Calculated properties

formula & functional & S z-coordinate relative to the top atoms of the clean slab (positive towards vacuum) [Å] & off-center displacement of S [Å] & shortest d(S–Ta) [Å] & shortest d(S–Si) [Å] & Bader charge on S [e] & largest host-lattice atomic displacement u_max [Å] \\
\hline
S-substituted TaSi2(10-12) (Si-terminated, one Si → S, site depth 0.4 Å) & rev-vdW-DF2 & -0.24 & 0.37 & 2.54 & 2.68 & -0.88 & 0.08 \\